Calculated properties

Crystal, Symmetry, System, Functional, Remark, Result
Ti2N, P4_2/mnm, Ir hopping between interstitial positions, optB86b-vdW on r²SCAN geometries, "not checked against measurements; a lower, disordered structure isn't counted", migration barrier Em (∥ [001]) 0.48 eV; migration energy for three-dimensional diffusion 2.17 eV; highest saddle-point energy along the Ir diffusion path relative to bulk Ir 4.28 eV
protonolysis reaction SiHCl3(g) + CH3C(O)OH(g) → SiCl3OC(CH3)(O)(g) + H2(g), -, -, transition-state theory with Eckart tunneling on PBE0-D3(BJ)//ωB97X-D3(BJ), the same calculation in ωB97M-V missed its lab check on rates, log10 k_HPL at 100 °C (k in cm³/molecule/s) -24.7; log10 k_HPL at 200 °C (k in cm³/molecule/s) -22.7; log10 k_HPL at 300 °C (k in cm³/molecule/s) -21.4; log10 k_HPL at 400 °C (k in cm³/molecule/s) -20.4
the reaction Ni(iPr-amd)2* → Ni(iPr-amd)* + iPr-amd* on Al-terminated NiAl(100), -, "iPr-amd: N,N'-diisopropylacetamidinate", RPBE//rev-vdW-DF2, "this method puts whole depositions too far uphill; an adsorbed state has a lower form, perhaps behind a barrier", ΔE_rxn (species adsorbed separately) -4.67 eV
"Cd-substituted GaP (F-43m, 1.56% Cd occupancy on the Ga site, 3.9×10²⁰ cm⁻³)", -, "periodic array of neutral dopants, at the undoped r2SCAN lattice, no spin-orbit coupling", LAK on r²SCAN geometries, the same calculation in HSE06 missed its lab check, "computed Eg(charged) − Eg(neutral) for the undoped host with as many holes in jellium 0.011 eV; m*_opt (undoped host + jellium, same hole concentration) 0.474 m_e; bare plasma energy of the undoped host with the same number of holes in jellium 1.06 eV"
cleavage of the Ti–O bond by HF in water for the Ti(OH)3-OTi(OH)3 cluster model of TiO2, -, "3 further explicit waters, etchant at 1 mol/L, a path on which the metal first binds the new group", ωB97M-V/SMD//B3LYP-D4, "this method missed its lab check; the metal has fewer neighbors than in many solids, so may react far more easily than its film; the metal may hold too few waters; ωB97M-V's barriers on metals are below measured ones; forms with a further bridge, which can be much lower, were left out", log10 of the Eyring rate constant per bond (s⁻¹) at 25 °C and 1 M etchant 5.0
"Si0.5Ge0.5(100)-(2×1), with one Cl on each dimer atom", -, "F atom (bonded to Si and Ge of the surface) of reacted XeF2 (split into Xe (with no bond to the surface), F (on Ge and Si) and F (on Si)), coverage 0.82 per nm²", r²SCAN ΔSCF on r²SCAN+rVV10 geometries, "its lab check passed, but had no case like this; one random arrangement of the alloy; other products may be lower", "F 1s binding energy (referenced to the vacuum level of the adsorbate-free surface, calibrated to one measured line) 691.91 eV"
α-Al2O3, R-3c, "Al-site Cr, charge +1, spin 1, about C1 symmetry, nucleus: Cr with 6 O at 1.84 to 1.96 Å, part of the defect and with the most spin", HSE06, "transition-metal guests' couplings missed their lab check; the orbital term is left out, and may be large", ⁵³Cr A-tensor principal component of smallest magnitude 13.4 MHz; intermediate-magnitude principal value of the ⁵³Cr hyperfine tensor 23.1 MHz; ⁵³Cr hyperfine tensor eigenvalue with the largest absolute value 48.5 MHz; core-electron part of the ⁵³Cr isotropic HFCC 55.9 MHz
GaP, -, "Si–vacancy defect pair (Si(Ga)–V(Ga)), charge 0, Cs symmetry", PBEsol at r²SCAN's lattice, the ground state's spin is unsure, average distance between the defect Si and its 4 neighbouring P atoms in a supercell of 64 lattice sites sampled at a single k-point 2.296 Å
α-cristobalite SiO2(101) with a single-silanol density of 4.9 nm⁻², -, "band of the bend of OH bonded to Hf and Si (one mode per cell) at the reacting site after the step O-HfCl(OH)2* + H2O → O-Hf(OH)3* + HCl (earlier: HfCl4 binds at O-H and loses Cl as HCl, then H2O replaces the grafted group's Cl with OH, releasing HCl (twice)), 1.6 nm² cell", rev-vdW-DF2, such values missed their lab check in r2SCAN+rVV10; the product may have lower forms, vibrational frequency in the harmonic approximation 976 cm⁻¹
short-circuited TiN(111)/Al0.67Sc0.33N(0001)/TiN(111) capacitor with a wurtzite film and Ti-terminated electrodes, -, "8 cation planes thick, ordered alloy with zigzag chains of the rarer cation, rock-salt TiN strained to fit the film, single domain, with Ga in place of all the outermost cations at its top interface, polarized toward the top interface", PBEsol on r²SCAN+rVV10 geometries, not checked against measurements; the electrode is strained by up to 5.6%; an interface reacted, "shift in the top-electrode electron injection barrier, referenced to the stoichiometric interface -1.09 eV"
gaseous Cr(PF3)2, -, name: bis(trifluorophosphine)chromium, binary-encounter-Bethe (BEB) theory on G0W0 levels//ωB97X-D3(BJ), not checked against measurements, peak value of the total electron ionisation cross-section Q_ion 17.4 Å²; peak position of the electron-impact ionization cross section 102 eV
gaseous SnF3Cl, -, name: chlorotrifluorotin, binary-encounter-Bethe (BEB) theory on G0W0 levels//ωB97X-D3(BJ), this method missed its lab check, peak value of the total electron ionisation cross-section Q_ion 9.24 Å²
"initially bare Cu(110), then modified (added Cl: 11.2 per nm²)", -, "recoil ejection of Cu from the surface, kick along the outward normal to the Cu atom, which has 3 Cu-Cu and 3 Cu-Cl bonds to the surface and lies 0.84 Å below the highest atom, 0.72 nm² cell at 0 K, one trajectory after a recoil of 4.862 eV", r²SCAN molecular dynamics, -, ΔE_pot(t = 155.77 fs) 3.51 eV; ΔE_pot(t = 200.43 fs) 3.70 eV; ΔE_pot(t = 262.94 fs) 3.87 eV
amorphous In-Ga oxide (In:Ga = 1:1), -, "Ga atom (bonded to 4 O; 3.00 Å from the defect) at interstitial H (charge +1; as a hydroxyl; nearest metals Ga at 2.4 Å, Ga at 2.4 Å, In at 2.8 Å, In at 2.9 Å and Ga at 3.0 Å)", LAK on r²SCAN geometries, such values missed their lab check; a learned potential made the glass; includes a lasting rearrangement of the glass, ⁷¹Ga quadrupolar coupling constant C_Q 18.5 MHz
Al2Pt, Fm-3m, F hopping between interstitial positions, r²SCAN + harmonic transition-state theory, "not checked against measurements; the lowest interstitial has a host atom off its site, which may take a high barrier to reach; in the undisturbed crystal it would dissolve less, bind to vacancies more strongly and perhaps move faster; an unconverged hop may be higher; reaching this path from the most stable site may cost more", "log10 diffusivity (m²/s, T = 100 °C) -19.5; log10 diffusivity (m²/s, T = 400 °C) -14.1; log10 diffusivity (m²/s, T = 800 °C) -11.6; diffusion activation energy Q (from the slope of the Arrhenius plot at 400 °C) 0.89 eV"
the reaction MoCp(CO)2(NO)* → Mo(CO)2(NO)* + (Cp)* on Mo(321) precovered with 10.8 H per nm², -, 1.67 nm² cell, rev-vdW-DF2, "this method missed its lab check on clean surfaces' barriers; an adsorbed state may be short-lived; the barrier may be far too high, as the path may not begin at the reactant's lowest pose; only an estimate, as no saddle converged", transition-state energy relative to the adsorbed reactant 2.76 eV